Computed values

With DFT-LDA, we obtain for an antiparallel bilayer of CdI2-type ZnCl2 on H-MoTe2 in AbA AcB stacking (sites lettered from the bottom, anions in capitals, strained to a common lattice) (remark: not checked against measurements) an energy relative to AbA BaC stacking of 46.15 meV per unit cell, an interlayer spacing between the facing atomic planes of 3.881 Å and an electrostatic potential step (vacuum above minus below) of 71.0 mV.

Calculations on gaseous Ta(NMe2) (name: (dimethylamido)tantalum) with ωB97M-V//ωB97X-D3(BJ) (remark: not a one-electron transition, so may not be a spectrum's first strong band) yield a Ta 6s share of the orbital emptied by vertical ionization of 81 %, a Ta 5d share of the orbital emptied by vertical ionization of 15 % and a root-mean-square radius of the orbital emptied by vertical ionization of 1.9 Å.

Calculations on Au diffusion by exchange with a vacancy in Al3Sc (scandium trialuminide) (Pm-3m) (Al-site substitutional–vacancy pair, vacancy also on the Al site) with optB86b-vdW on r2SCAN geometries (remark: the same calculation in r2SCAN missed its lab check) yield an activation energy of diffusion at a fixed vacancy concentration of 1.15 eV.

With transition-state theory on rev-vdW-DF2//r2SCAN+rVV10, we obtain for RuO4 adsorbed on a full inhibitor layer of ethanethiol (bound by EtSH → C2H5S* + ½ H2; 5.0 per nm²), less one molecule per cell, on bare TiN(100) surface (in-plane cell area 1.78 nm², pressure of the gas 10 Pa) (remark: not checked against measurements; with estimated vibrations) a log10 of the equilibrium fractional coverage by the intact molecule, ignoring reactions (250 °C) of 0.0.